* HCHO adsorbate on the Al/Ni-terminated NiAl(110) facet: optB88-vdW//rev-vdW-DF2 (remark: the same calculation in rev-vdW-DF2 missed its lab check on binding energies) Gibbs free energy change on adsorption (harmonic) at 200 °C and 10 Pa 0.06 eV, Gibbs free energy change on adsorption (harmonic) at 300 °C and 10 Pa 0.32 eV, Gibbs free energy change on adsorption (harmonic) at 400 °C and 10 Pa 0.58 eV
* Mn-segregated Cu(111)/Ti(0001) coincidence interface, 0.66 nm² of interface per solute atom, supercell with 4:3 surface cells, rotation angle 30°, in-plane strains in Ti of -0.6% and -0.6%: r2SCAN meta-GGA (remark: not checked against measurements; an idealized interface, with no sites tried inside the Ti) min E_seg vs. substitutional solute in bulk Cu (E_seg < 0: segregation favored) 0.01 eV